Computed values

DFT (LDA) run on orthorhombic Cu2CoPtAl4 (Cmmm, no. 65), (100) in-plane biaxial strain of +2% finished: density of states N(E) averaged over approximately EF ± 0.2 eV = 0.399 states/eV per atom, spin polarization around the Fermi energy = -3.61 %, largest on-site spin moment = 0.144 Bohr magnetons
DFT-PBEsol run on MnFe2Ni3 (Pmmm), -2.4% biaxial strain in the (100) plane finished: density of states N(E) averaged over approximately EF ± 0.2 eV = 1.084 states/eV per atom, spin polarization around the Fermi energy = 25.92 %, largest on-site spin moment = 2.346 Bohr magnetons, average of the two in-plane principal stresses (tension taken as positive) = -11.18 GPa
DFT-r2SCAN run on orthorhombic PdPtSn8 (C222, no. 21), uniaxial strain ε = +3% along [100] (remark: doubtful) finished: density of states N(E) averaged over approximately EF ± 0.2 eV = 0.360 states/eV per atom, strain energy Es = 5.036 meV/atom
r2SCAN+D4 run on orthorhombic In2TeP (Imma, no. 74) finished: density of states N(E) averaged over approximately EF ± 0.2 eV = 0.195 states/eV per atom
DFT-PBEsol run on rhombohedral In2PSb (R3m, no. 160), ε_biax = +1.6% in the (11-20) plane, all other strains zero finished: density of states N(E) averaged over approximately EF ± 0.2 eV = 0.059 states/eV per atom, strain energy Es = 5.572 meV/atom, average of the two in-plane principal stresses (tension taken as positive) = 1.814 GPa
DFT (LDA) run on PtBi2 (I4/mmm), +1% biaxial strain in the (001) plane finished: density of states N(E) averaged over approximately EF ± 0.2 eV = 0.447 states/eV per atom
DFT-PBE run on tetragonal RbInCuN2 (P-4m2, no. 115) finished: density of states N(E) averaged over approximately EF ± 0.2 eV = 0.920 states/eV per atom, largest on-site spin moment = 0.000 Bohr magnetons, spin polarization around the Fermi energy = -92.84 %
DFT-PBEsol run on rhombohedral PtRu3 (R-3m, no. 166) finished: density of states N(E) averaged over approximately EF ± 0.2 eV = 1.000 states/eV per atom, average vF = 5.165 10⁵ m/s
DFT-PBEsol run on B2 CoGa finished: density of states N(E) averaged over approximately EF ± 0.2 eV = 0.602 states/eV per atom, average vF = 2.777 10⁵ m/s
DFT-r2SCAN run on orthorhombic V2HfTa2C5 (Immm, no. 71), ε_biax = +1.6% in the (010) plane, all other strains zero (remark: doubtful: the k-mesh, or the interpolation on it, may be too coarse) finished: density of states N(E) averaged over approximately EF ± 0.2 eV = 0.375 states/eV per atom
DFT-PBEsol run on AuPb2Sn2 (Ccc2), +2% biaxial strain in the (001) plane finished: density of states N(E) averaged over approximately EF ± 0.2 eV = 0.539 states/eV per atom, strain energy Es = 2.895 meV/atom, average of the two in-plane principal stresses (tension taken as positive) = 0.912 GPa
DFT-PBEsol run on Ti2Cd (I4/mmm), at 1.5 GPa (remark: doubtful: the average over energy may be far from the value at the Fermi level itself, and can even change the other way) finished: density of states N(E) averaged over approximately EF ± 0.2 eV = 0.639 states/eV per atom
DFT-PBEsol run on hexagonal LaPd2 (P6/mmm, no. 191), (0001) in-plane biaxial strain of -1% finished: density of states N(E) averaged over approximately EF ± 0.2 eV = 0.642 states/eV per atom, average vF = 4.054 10⁵ m/s, average of the two in-plane principal stresses (tension taken as positive) = -1.858 GPa
DFT-PBEsol run on orthorhombic AuAgSn8 (C222, no. 21) finished: density of states N(E) averaged over approximately EF ± 0.2 eV = 0.461 states/eV per atom
DFT-PBEsol run on trigonal Mn2SSe (P3m1, no. 156), ε_biax = +1.6% in the (10-10) plane, all other strains zero (remark: not the ground state; doubtful) finished: density of states N(E) averaged over approximately EF ± 0.2 eV = 0.326 states/eV per atom, spin polarization around the Fermi energy = -36.77 %
DFT-PBEsol run on monoclinic Mo2Ti2Si3Ge (Pm, no. 6), (001) in-plane biaxial strain of +1% finished: density of states N(E) averaged over approximately EF ± 0.2 eV = 0.530 states/eV per atom, strain energy Es = 1.589 meV/atom, average of the two in-plane principal stresses (tension taken as positive) = 1.619 GPa
PBE+U run on cubic ZrNbF6 (Fm-3m, no. 225) finished: density of states N(E) averaged over approximately EF ± 0.2 eV = 1.079 states/eV per atom
WC run on PtCu3 (Pmmm) finished: density of states N(E) averaged over approximately EF ± 0.2 eV = 0.352 states/eV per atom, average vF = 7.005 10⁵ m/s
DFT-PBEsol run on tetragonal CoNi2Al6 (I4/mmm, no. 139) finished: density of states N(E) averaged over approximately EF ± 0.2 eV = 0.539 states/eV per atom
DFT-PBEsol run on cubic In2NiSn (Fm-3m, no. 225) finished: density of states N(E) averaged over approximately EF ± 0.2 eV = 0.580 states/eV per atom, average vF = 5.725 10⁵ m/s
DFT (LDA) run on Nb2CoAlS2 (Pm), -1.5% uniaxial strain along [100], other dimensions held finished: density of states N(E) averaged over approximately EF ± 0.2 eV = 0.379 states/eV per atom
rev-vdW-DF2 run on rhombohedral Sn2Si3C5 (R3m, no. 160), lattice fixed to that of Ge2Si3C5 finished: density of states N(E) averaged over approximately EF ± 0.2 eV = 0.156 states/eV per atom
DFT-PBEsol run on orthorhombic TiW2NbSi4 (Pmm2, no. 25), uniaxial strain ε = -1% along [010] finished: density of states N(E) averaged over approximately EF ± 0.2 eV = 0.487 states/eV per atom, strain energy Es = 1.232 meV/atom, uniaxial stress (+ tensile, − compressive) = -1.970 GPa
DFT-PBEsol run on orthorhombic PdCd2Zn (Pmm2, no. 25) finished: density of states N(E) averaged over approximately EF ± 0.2 eV = 0.308 states/eV per atom, average vF = 9.563 10⁵ m/s